Computed values

r²SCAN run on Ta3Mo3N4 (tantalum molybdenum nitride) (P4mm) finished: modulus of rigidity = 179 GPa, Young's modulus = 455 GPa, Poisson's ratio = 0.27, crystallographic density Dx = 12.7 g/cm³, bulk modulus = 329 GPa, universal elastic anisotropy index = 0.37
HSE06 run on MnPaF6 (manganese protactinium fluoride) (R-3) finished: calculated band gap Eg = 3.5 eV
r²SCAN run on NiIr3 (P-6m2) finished: distance between the nearest nickel and iridium atoms = 2.57 angstrom, Ir–Ir nearest-neighbor distance = 2.71 angstrom
r2SCAN+rVV10 run on Fr3P (francium phosphide) (P6_3/mmc) finished: resistivity × MFP, worst axis = 433 ×10⁻¹⁶ Ω m²